Q: What does PBEsol give for the (001) surface plane of ScTiNi (Pnma) (film 11.0 angstroms in thickness)?
A: The density of states within about 0.2 eV of the Fermi level is 1.136 states/eV per atom.

Q: What does PBEsol give for the (112̄0) surface plane of Cr₂ZnC (R3̄m) (film 4.2 angstroms in thickness)?
A: The density of states within about 0.2 eV of the Fermi level is 1.056 states/eV per atom, the spin polarisation near the Fermi level is 25.35 % and the largest spin moment on one atom is 1.340 μB.